Calculated properties

RbLiCaI4 in P2_1/m, #11 by r2SCAN+rVV10 → average QTAIM atomic volume of Rb 31.0 Å3, average QTAIM atomic volume of Li 3.8 Å3, average QTAIM atomic volume of Ca 15.7 Å3, average QTAIM atomic volume of I 54.4 Å3
CsMgRuCl6 in P312, #149 by HSE06 → calculated band gap E_g 2.17 eV
BaPt2GaSi in P4/nmm, #129 by r2SCAN → avg. Bader charge (Ba) 1.29 e, avg. Bader charge (Pt) -1.22 e, avg. Bader charge (Ga) 0.43 e, avg. Bader charge (Si) 0.71 e
AgAu2Zn in Imm2, #44 by r2SCAN → average QTAIM atomic volume of Ag 15.8 Å3, average QTAIM atomic volume of Au 19.3 Å3, average QTAIM atomic volume of Zn 12.1 Å3
Na3MnIn3O8 in R-3m, #166 by r2SCAN+U shifted to the HSE06 gap → direct optical absorption onset E_onset at 1 μm⁻¹ 4.05 eV, calculated E_onset − E_g 0.33 eV, direct optical absorption onset E_onset at 10 μm⁻¹ 4.26 eV, optical absorption coefficient for vertical transitions at a wavelength of 589 nm 0.00 per μm, photovoltaic efficiency limit of a 0.5 μm film from direct optical transitions 0.0 %
TaRhSi in Pnma, #62 by r2SCAN → L* 79, a* value -1, color parameter b* 5, colour coordinate C* (CIELAB) 5
Hf4SiTe5 in C2/m, #12 by r2SCAN+rVV10 → unscreened Drude plasma energy 2.78 eV, lowest of the three principal unscreened plasma energies 1.68 eV, lowest plasmon energy 17.98 eV, solar absorptivity of the opaque material 57 %, T_vis of a 10 nm film 33 %, spectral width of the hyperbolic regime 0.16 eV
C18H14O3 in P-1 by HSE06 → calculated minimum vertical gap between the valence and conduction bands 1.91 eV, calculated E_gap with SO coupling 1.84 eV